DFT results

* (110)-oriented cubic Mn2TaSi surface in Fm-3m, cubic, slab: large: learned potential, on a structure that it relaxed and DFT didn't E_ads(H) from an ML potential on its own relaxed geometry without DFT relaxation -0.86 eV
* GaTaO4 in C2/m: hybrid DFT (HSE06) total magnetic moment per atom 0.0 μB per atom